Calculated properties

We ran r²SCAN on orthorhombic MoRuIrB₆ [Ama2, orthorhombic] and found that its shear modulus is 217 GPa and its Young's modulus is 529 GPa.